PBEsol gives orthorhombic HfSnO4 in Pmn21 a static k value of 23.1.